Calculated properties

1. orthorhombic B2 Co1 Mo2 (space group Immm): r2SCAN (remark: not checked against measurements) electron-phonon coupling constant λ 0.353, transport electron-phonon coupling constant λ_tr (along a) 0.376, transport electron-phonon coupling constant λ_tr (along b) 0.403, transport electron-phonon coupling constant λ_tr (along c) 0.389, logarithmic average phonon energy ω_log 31.5 meV